Simulation summary

| Crystal | Symmetry | Method | Shear modulus [GPa] | Young's modulus [GPa] |
|---|---|---|---|---|
| Ru3SnTi2O12 | #109 | r²SCAN+U | 103 | 271 |
| Ga2SbP | #122 | r2SCAN meta-GGA | 45 | 110 |
| TaSc2C2 | #164 | r2SCAN meta-GGA | 88 | 218 |
| InAgS2 | #160 | r2SCAN meta-GGA | 18 | 49 |
| Cu8Ca3O11 | #10 | r²SCAN+U | 49 | 128 |
| Ta3Cr | Pm-3n | r2SCAN meta-GGA | 95 | 244 |
| RbOCN | #57 | r²SCAN+rVV10 | 12 | 31 |
| Mo2MgCaN4 | #11 | r2SCAN meta-GGA | 127 | 319 |
| alpha-V4As3 | #63 | r2SCAN meta-GGA | 81 | 191 |
| FeCsO2 | #4 | r2SCAN meta-GGA | 22 | 56 |
| AuRe3Se4 | P-1 | r²SCAN+rVV10 | 28 | 71 |
| Be4Re3B4 | #139 | r2SCAN meta-GGA | 107 | 284 |